{"formula": "monoclinic VFeO4", "sg": "Cc", "measured": "VFeO4 (P-1): optical gap = 2.1 eV", "xc": "r2SCAN meta-GGA", "calculated electronic band gap [eV]": 1.35}
{"formula": "orthorhombic NiZr3Ge2", "sg": "Pnma", "xc": "r2SCAN meta-GGA", "density [g/cm³]": 7.22, "ΔE vs. competing phases [meV/atom]": 31, "cohesive energy per atom [eV/atom]": 5.72, "N(E_F) [per eV per atom]": 0.56}
{"formula": "rhombohedral W16Sc15SbN48", "sg": "R3", "xc": "r2SCANh", "ΔE_f [eV/atom]": -1.01}
{"formula": "tetragonal SnThSe(001) surface", "sg": "P4/nmm", "xc": "r2SCAN meta-GGA", "remark": "on (001), next to Th", "DFT-r2SCAN reaction barrier for CO2 dissociation from the adsorbed molecular precursor [eV]": 1.42, "r2SCAN CO2(g) dissociative chemisorption barrier [eV]": 1.012, "DFT-r2SCAN energy of side-by-side CO2 dissociation products [eV]": 0.33, "E_TS for CO2 dissociation in r2SCAN [eV]": 1.01}
{"formula": "orthorhombic ScHgCsTe3", "sg": "Cmcm", "xc": "r2SCAN+rVV10", "magnetic moment per atom [μ_B/atom]": 0.00}
{"formula": "tetragonal Cr2Ce3N6", "sg": "I4/mmm", "xc": "r2SCAN meta-GGA", "cell volume per atom [Å3/atom]": 12.5}
{"formula": "tetragonal CoFeGe4", "sg": "I422", "xc": "r2SCAN meta-GGA", "magnetic moment per atom [μ_B/atom]": 0.43}
{"formula": "trigonal KAlS2O8(0001) surface", "sg": "P-3m1", "xc": "r2SCAN meta-GGA", "surface energy [J/m2]": 0.29}
{"formula": "Gd8Lu7CrO24", "sg": "P-1", "xc": "r2SCAN meta-GGA", "cell volume per atom [Å3/atom]": 13.4}
{"formula": "hexagonal Ti4ZnN3", "sg": "P63/mmc", "case": "interstitial O atom (O_i)", "xc": "r2SCAN meta-GGA", "remark": "with the framework broken", "interstitial oxygen binding energy [eV]": 3.69}
{"formula": "rhombohedral AlOs3U2", "sg": "R-3m", "xc": "r2SCAN meta-GGA", "remark": "the magnetic order is undecided", "magnetic moment per atom [μ_B/atom]": 0.00}
{"formula": "Sr3Ge2B6O16", "sg": "P-1", "xc": "r2SCAN meta-GGA", "magnetic moment per atom [μ_B/atom]": 0.00}